{"formula": "MgCaGe", "sg": "P6₃mc", "xc": "r2SCAN", "formation energy from the elements [eV/atom]": -0.6}
{"formula": "AlInBa", "sg": "I4/mmm", "xc": "vdW-DF3-opt2", "formation energy from the elements [eV/atom]": -0.3}
{"formula": "Cs2GaScO4", "sg": "P2/m", "xc": "PBEsol", "formation energy from the elements [eV/atom]": -2.1}
{"formula": "AlGaPN", "sg": "P-4m2", "xc": "r2SCAN", "formation energy from the elements [eV/atom]": -0.6}